| compound | system | theory | work of adhesion at the interface with Al(001) calculated with the r2SCAN functional [J/m^2] | wetting ratio with the aluminum (001) surface calculated using the r²SCAN meta-GGA | r2SCAN interface energy with Al(001) [J/m^2] |
|---|---|---|---|---|---|
| FeB-type HfSi | partner: Al(001) | DFT (r2SCAN) | 1.86 | 0.87 | 0.79 |